Simulation summary

trigonal cesium antimony bromide [No. 164], +1% uniaxial strain along [1-100] | PBE | elastic strain energy 0.132 meV atom⁻¹ | uniaxial tensile stress (negative in compression) 0.104 GPa
S2SeSn3 [No. 12], -2% uniaxial strain along [001] | rev-vdW-DF2 | elastic strain energy 1.980 meV atom⁻¹ | uniaxial tensile stress (negative in compression) -1.235 GPa